[M06-SX] monoclinic YPb2SbO6 in C2/m, No. 12: calculated Eg = 3.6 eV
[LAK] BaGe2O3 in Imma: calculated Eg = 1.8 eV
[HSE06 hybrid DFT] trigonal La3In2Ga in P-3m1, No. 164, +0.75% [11-20] uniaxial strain: calculated Eg = 0.0 eV
[HSE06 hybrid DFT] trigonal MgHg7SSe7 in P3m1, No. 156, at the lattice parameters of MgCd7SSe7: calculated Eg = 0.2 eV
[DD-r2SCANH] monoclinic Sr4SeSBr4 in C2/m, No. 12: calculated Eg = 5.8 eV
[rMS-RPBEl] tetragonal Au2AgIn in I4/mmm, No. 139: calculated Eg = 0.0 eV
[GGA-PBEsol] tetragonal Zr2MoAu in P4/mmm, No. 123: calculated Eg = 0.0 eV
[GGA-PBEsol] trigonal CaMg2Sb2 in P-3m1, No. 164: calculated Eg = 0.7 eV